DFT results

Within r2SCAN+rVV10, Pd(111) + 5.1 Br/nm² (adsorbed on the bare surface) (0.79 nm² cell) (remark: from a provisional projection; its electronic state is in doubt; r2SCAN+rVV10's magnetism here may be an artefact) is found to have an initial-state average ICOHP of the back bonds to Pd left unbroken, for surface Pd that gains 1 added Br neighbours of -0.91 eV and a mean ICOHP per intact Pd–Pd back bond in the modified surface, surface Pd carrying 1 added Br of -0.85 eV.